Simulation summary

1. TaMnAl (Cmcm): r2SCAN vF (rms) 1.80 10⁵ m/s, intraband plasma frequency for a-axis polarisation 2.01 eV, ωp,b 1.49 eV, intraband plasma frequency for c-axis polarisation 1.94 eV
2. ScTa24As16S16 (Pm): r2SCAN elongation of the equilibrium crystal shape 1.07, flatness of the minimum-surface-energy crystal shape 2.73, percentage area of the main crystallographic form in the equilibrium habit 55 %, weighted surface energy of the Wulff shape 0.88 J/m², E_form (5 nm NP) -0.749 eV/atom, sphericity of the equilibrium crystal shape 0.76
3. Pb6BiCuTi16O40 (P1, triclinic): r²SCANh calculated band gap with SOC 2.69 eV, theoretical density 5.59 g/cm³, decomposition energy ΔEd (compound minus competing phases) 55 meV/atom
4. Ca7Ta16TeO48 (I4/mmm): r²SCANh calculated Eg 1.85 eV